Computed values

Task: estimate the LAK with a full core hole on r2SCAN geometries result for an O atom (neighbours Zn at 1.87 Å (which has 4 O), Zn at 1.94 Å (4 O), In at 2.03 Å (5 O)) in amorphous InGaZnO4 quenched at 270 K/ps (no defects, quench #3, broadening = 1 eV, energy calibrated to expt. ZnO peak) (remark: not checked against measurements; a learned potential made the glass).
Answer: peak cross-section of the O K-edge absorption (1st of 3 peaks) 0.78 Mb, peak cross-section of the O K-edge absorption (2nd of 3 peaks) 0.73 Mb and peak cross-section of the O K-edge absorption (3rd of 3 peaks) 0.70 Mb